Calculated properties

AlGaZr (space group Pnma, no. 62), neutral Zr antisite on the Ga site (Zr_{Ga}), periodic cell with 24 atoms
functional: r2SCAN
N(E) within ~0.4 eV of EF: 0.416 states/eV per atom

Co2FeW (space group P4/mmm, no. 123), Au substituting for Fe (Au_{Fe}), site fraction 1/8
functional: HSEsol
N(E) within ~0.4 eV of EF: 0.391 states/eV per atom